First-principles data

GGA-PBEsol run on W2N [I41/amd], randomly placed O atoms on N sites, 3.1 per 100 lattice sites, or 9% of the N sites finished: d_min(O–O) = 3.18 Å, shortest O–N distance = 2.70 Å, shortest O–W distance = 2.08 Å, d_min(N–N) = 2.77 Å, shortest N–W distance = 2.00 Å, d_min(W–W) = 2.65 Å
GGA-PBEsol run on Ir [#225], random distribution of interstitial oxygen, 2.9 per 100 lattice sites finished: d_min(O–O) = 2.70 Å, shortest O–Ir distance = 1.90 Å, d_min(Ir–Ir) = 2.45 Å
GGA-PBEsol run on NiSi [#62], random distribution of interstitial oxygen, 6.2 per 100 lattice sites (remark: a cell changed shape, which a film might not allow; not fully relaxed) finished: d_min(O–O) = 2.59 Å, shortest O–Ni distance = 1.93 Å, shortest O–Si distance = 1.65 Å, d_min(Ni–Ni) = 2.36 Å, shortest Ni–Si distance = 2.14 Å, d_min(Si–Si) = 2.41 Å
GGA-PBEsol run on Rh [#225], random distribution of interstitial oxygen, 2.9 per 100 lattice sites finished: d_min(O–O) = 2.66 Å, shortest O–Rh distance = 1.87 Å, d_min(Rh–Rh) = 2.43 Å
GGA-PBEsol run on Ru2Al3 [I4/mmm], randomly placed interstitial O atoms, 6.0 per 100 lattice sites (remark: a cell changed shape, which a film might not allow) finished: d_min(O–O) = 2.47 Å, shortest O–Ru distance = 2.02 Å, shortest O–Al distance = 1.73 Å, d_min(Ru–Ru) = 2.34 Å, shortest Ru–Al distance = 2.38 Å, d_min(Al–Al) = 2.52 Å